First-principles data

PBEsol ΔSCF on r2SCAN+rVV10 geometries run on clean (110)-oriented RuAl surface, surface Ru atom (bonded to 2 H, 6 Al and 4 Ru; 0.1 Å above the adsorbate-free surface's top heavy atom; one of 3 alike) beside reacted trisilylamine (split into H4NSi3 (on Al and Ru) and 5 × H (on Ru)), θ = 1.00 nm⁻² (remark: its lab check passed, but had no case like this; other products may be lower) finished: Ru 3d5/2 binding energy shift relative to the substrate peak = 0.03 eV